DFT results

We ran r²SCAN on Sb replacing Te in a sheet of WTe2 (tungsten(IV) telluride) (1-in-24 replacement) and found that its lattice constant a is 3.557 Å, its height between the outermost atoms is 3.724 Å, its mean distance from the doped site to its 3 nearest neighbours is 2.769 Å and its change in area per atom is -0.225 %.